Within HSE06 on r²SCAN geometries, an In atom (neighbours O at 2.09, 2.17, 2.17, 2.17 and 2.39 Å; H at 1.92 Å; nearest metal Zn at 2.86 Å; 1.92 Å from the defect) at interstitial H (charge -1; as H on metal; nearest metals In at 1.9 Å, In at 2.0 Å, Zn at 2.8 Å, In at 2.9 Å and Zn at 3.1 Å) in amorphous indium zinc oxide with an atomic In:Zn ratio of 1:2 (remark: such values missed their lab check, which had only other elements; a learned potential made the glass; usually not the lowest form at this charge; the sign means little, as η is near 1) is found to have a nuclear quadrupole interaction constant C_Q(¹¹⁵In) of -188 MHz and a quadrupole asymmetry parameter η of 0.92.
the gas-phase silylation Pt(MeCp)(CH3)3 + Si2Cl6 → Pt(SiCl3)(MeCp)(CH3)2 + SiCl3CH3 was studied in PW6B95-D3(BJ)//ωB97X-D3(BJ) (remark: not checked against measurements; part of the path wasn't followed, so the barrier may be higher; a far lower saddle may exist), where its enthalpy of the singlet transition state relative to the separated reactants at 298 K equals 186.4 kJ/mol.
An O atom (in C2H3O2; bonded to C; accepting 2 H bonds from O) of reacted acetic acid (split into C2H3O2 (on Zn) and H (on O)) on hydroxylated wurtzite ZnO(101̄0) bearing terminal OH, bridging OH and H₂O at 3.0, 3.0 and 3.0 per nm² respectively (0.75 nm⁻² coverage) was studied in r²SCAN on r²SCAN+rVV10 geometries (remark: other products may be lower), where its O Bader charge (ground state) equals -1.27 e, its net Bader charge of the core-ionized oxygen atom, core-hole charge included equals -0.73 e and its Bader electrons gained by the adsorbate upon core-hole creation (overestimates the charge transfer) equals 0.20.
Re incorporated on the Sr sublattice in cubic strontium titanium trioxide (space group Pm3̄m) was studied in HSE06 hybrid DFT (remark: a further charge may be stable), where its most positive stable charge equals 5 e and its lower limit of the stable charge states equals 0.00 e.
An H atom (neighbours Zn at 1.68 Å (which has 3 O), Zn at 1.69 Å (3 O); nearest O at 2.70 and 2.91 Å) at an O vacancy holding two H (charge +2; as one H on metal and a hydroxyl; the missing O was bonded to 4 Zn; nearest metals Zn at 1.8 Å, Zn at 1.9 Å, Zn at 2.1 Å, Zn at 2.4 Å and Zn at 3.4 Å) in amorphous gallium zinc oxide with an atomic Ga:Zn ratio of 1:2 was studied in HSE06 on r²SCAN geometries (remark: such values missed their lab check, which had only other elements; a learned potential made the glass), where its nuclear quadrupole coupling constant C_Q of ²H equals 0.052 MHz and its quadrupole asymmetry parameter η equals 0.72.
the reaction AlCpCl2* → AlCl2* + (Cp)* on Al-terminated NiAl(100) was studied in RPBE//rev-vdW-DF2 (remark: an adsorbate's ring lies on the surface, and has nearly left its metal), where its activation barrier relative to the adsorbed reactant equals 0.06 eV.
the combined attack of H₃PO₄ and H₃O⁺ on SiF₃-OH with Si–O bond breaking in aqueous medium (microsolvated by 3 additional H2O, c(preassociated etchant) = 1 mol/L, associative path) was studied in B3LYP-D4/C-PCM (remark: this method missed its lab check), where its increase in Gibbs energy at 25 °C across the pair of points setting the barrier in ωB97M-V equals 34.7 kJ/mol.
Within HSE06 ΔSCF on r²SCAN geometries, Ga incorporated on the Al sublattice neighboring Si incorporated on the Al sublattice in wurtzite aluminium nitride (space group P6₃mc) (charge +1, atom: Si with 4 N at 1.77 to 1.78 Å, part of the defect) (remark: such values missed their lab check; the frozen core may make Si's shifts 10 to 20% too large) is found to have a Si 2p core-level binding energy shift relative to substitutional Si on the Al site in charge state +1 of -0.05 eV.
A C atom (in C5HF6O2; bonded to 3 F and C; one of 2 alike) of reacted hexafluoroacetylacetone (enol) (split into C5HF6O2 (on Hf) and H (on O)) on OH-terminated m-HfO₂(1̄11) (terminal OH: 2.3 nm⁻², bridging OH: 2.3 nm⁻²) (0.76 nm⁻² coverage) was studied in HSE06 ΔSCF on r²SCAN+rVV10 geometries (remark: not checked against measurements; other products may be lower), where its C 1s binding energy shift referenced to gas-phase 1,1,1,5,5,5-hexafluoro-2,4-pentanedione (C bonded to 3 F and C), mean over 2 such atoms equals -1.35 eV.
a 5-layer stack of InSe in AbbA BccB CaaC BccB CaaC stacking (stacking sequence read from the bottom up, capital letters denote anions) was studied in rev-vdW-DF2 (remark: not checked against measurements), where its valence-band maximum (VBM) vs. vacuum above the slab equals -5.590 eV and its EC − E_vac,top equals -5.073 eV.
Within r²SCAN with semicore states, an O atom (bonded to 3 Zn at 1.88 to 1.96 Å) in amorphous indium zinc oxide with an atomic In:Zn ratio of 1:3 (quenched sample no. 5, free of defects) (remark: such values missed their lab check; a learned potential made the glass) is found to have a C_Q(¹⁷O) of 3.35 MHz.
Within r2SCAN meta-GGA, a free-standing 1.19 nm thick (101) film of MoSi2 (space group I4/mmm) (12 atomic layers, both faces Si-terminated and cut 0.99 Å above the next Mo layer, with 7.4 Cl atoms/nm² adsorbed in an ordered layer on the top face) (remark: this method missed its lab check on elements' work functions) is found to have a work function Φ averaged over both faces of 4.63 eV.
Within r²SCAN-D4/SMD//B3LYP-D4, Si–N bond scission by aqueous HF/CH3COOH in the SiN_x model cluster Si(NH₂)₂(OH)-NHSiH₃ (microsolvated by 3 additional H2O, c(preassociated etchant) = 1 mol/L, associative path) (remark: this method missed its lab check; the change with temperature is unreliable; probably overstates the barrier, as another protonated group would leave first; ωB97M-V's Si-N barriers are far below those from measured etch rates) is found to have a log₁₀(k_TST/s⁻¹) per bond (80 °C, [preassociated etchant] = 1 M) of 9.6.
GaN(0001), with NH2 on three in four of the top Ga atoms and NH3 on the rest, after replacing 5.7 NH2 per nm² by Br (1.05 nm² cell) was studied in HSE06//r²SCAN+rVV10 (remark: a rebuilt layer, which a real surface needn't reach; the polar slab has an unscreened field), where its ΔV_vac relative to the unmodified surface, referenced to the bulk-like potential in the slab interior equals 1.81 eV.
Within rev-vdW-DF2, the elementary step IrCl₃* → IrCl₂* + Cl* on Si-covered Ir(111) with 7.8 preadsorbed Si atoms per nm² (surface cell area 1.03 nm²) (remark: this method missed its lab check on clean surfaces' barriers; the surface itself rearranges; the clean surface's value is doubtful) is found to have a difference in gas-referenced transition-state energy between the covered and clean surfaces (covered − clean) of -0.51 eV.
the elementary step AlH(CH₃)₂* → Al(CH₃)₂* + H* on RuAl(100) (Al termination) with CH₃ pre-adsorbed at 6.5 per nm² (surface cell area 1.07 nm²) was studied in harmonic transition-state theory on optB88-vdW//rev-vdW-DF2 (remark: the same calculation in rev-vdW-DF2 missed its lab check on clean surfaces' barriers; the layer rearranges into a higher form than its reference, and a lower one may exist; an adsorbed state may be short-lived; the barrier may be too high, as the path starts above the reactants' lowest state), where its 300 °C reverse rate constant per site at unit coverages, log10(k/s⁻¹) equals 4.9.
the splitting of surface-bound Si₂H₆ into 2 surface-bound SiH₃ fragments on molybdenum(110) with a pre-existing bromine coverage of 3.6 atoms per nm² (surface cell area 1.12 nm²) was studied in harmonic transition-state theory on rev-vdW-DF2 (remark: this method missed its lab check on clean surfaces' barriers; an adsorbed state may be short-lived; the barrier may be far too high, as the path may not begin at the reactant's lowest pose; only an estimate, as no saddle converged), where its 300 °C reverse rate constant per site at unit coverages, log10(k/s⁻¹) equals 4.8.
Within DFT (PBEsol), interstitial Cr in α-quartz GeO2 (space group P3121) (in the lowest form on its migration path) (remark: a rival form or path lies close; the supercell may bias an open shell's anisotropy; not checked against measurements) is found to have a lowest principal value of the elastic dipole tensor for q = +3, EF = E_VBM (positive = expansive) of -2.3 eV, a median eigenvalue of Pij for q = +3 and EF = Ev (positive = lattice expansion) of -0.3 eV and an elastic dipole tensor, max. principal value (q = +3, EF at VBM, > 0 for expansion) of 2.0 eV.
anatase TiO₂ (I41/amd) with Sn at 3.12% of the Ti positions and a dopant density of 9.1 × 10²⁰ /cm³ (periodically repeated neutral dopants, lattice constants fixed at the undoped r2SCAN values, no SOC) was studied in r2SCAN meta-GGA (remark: not checked against measurements), where its free carriers per dopant in the host bands equals 0.00.
Within transition-state theory on rev-vdW-DF2//r²SCAN+rVV10, the reaction N-H* + SiH3Cl → N-SiH3* + HCl (first ligand exchange) on β-Si3N4(0001) with 6.0 NH2 and 6.0 NH per nm² (1.50 nm² cell) (remark: r2SCAN+rVV10 missed its lab check on barriers; the products lie above the transition state) is found to have a log10 of the gas-surface reaction rate per available site (s⁻¹) at a reactant partial pressure of 1 Torr and 100 °C of 0.7, a log10 of the gas-surface reaction rate per available site (s⁻¹) at a reactant partial pressure of 1 Torr and 200 °C of 0.8, a log10 of the gas-surface reaction rate per available site (s⁻¹) at a reactant partial pressure of 1 Torr and 300 °C of 0.8, a log10 of the gas-surface reaction rate per available site (s⁻¹) at a reactant partial pressure of 1 Torr and 400 °C of 0.9, a log10 k (s⁻¹) from an intermediate, T = 100 °C of 7.1 and a log10 k (s⁻¹) from an intermediate, T = 200 °C of 8.2.
Within r²SCAN-D4//ωB97X-D3(BJ), the protolytic elimination of HCl from ZrClI₃ + HI to form ZrI₄ in the gas phase (remark: the same calculation in ωB97M-V missed its lab check on transition metals' reaction enthalpies) is found to have an enthalpy of reaction at 298 K of 14.3 kJ/mol.
Within HSE06 hybrid DFT, P on Si's site near the interface of nitrided SiO2 on the polar faces of 4H-SiC (interface 1, nitrided SiO₂ against the Si face ((0001)) of 4H-SiC, 0.7 Å into the 4H-SiC) (remark: one site in one model; shallow levels aren't counted) is found to have a charge state of lowest formation energy for EF from Ev to Ec of 4H-SiC of 1 e.
Within transition-state theory on PBEsol with r²SCAN+rVV10's prefactor, a single Al adatom at an A step (with a square microfacet) of Mg(0001) (remark: the same calculation in r2SCAN+rVV10 missed its lab check on barriers; the adatom is metastable, as it's lower once it enters or rearranges the surface; only a scale, as the barrier is under 3 kT) is found to have a k_terrace per path for hopping (T = 25 °C) of 2.7e+11 s⁻¹, a k_terrace per path for hopping (T = 100 °C) of 4.2e+11 s⁻¹, a k_terrace per path for hopping (T = 250 °C) of 7e+11 s⁻¹ and a k_terrace per path for hopping (T = 400 °C) of 9.3e+11 s⁻¹.
Within PBEsol on HSE06 geometries, a substitutional Co dopant in diamond-cubic germanium (at the measured lattice, charge -1, spin 1, about C3v symmetry, nucleus: Ge with 4 Ge at 2.45 to 2.47 Å, 3.97 Å from the atom with the most spin, mean of 3 alike) (remark: a mean over unlike nuclei or directions; sensitive to the k-mesh; the isotropic part lacks core polarization) is found to have an isotropic ⁷³Ge hyperfine constant of -4.54 MHz and an anisotropic ⁷³Ge hyperfine coupling constant b (A∥ = a + 2b) of 0.22 MHz.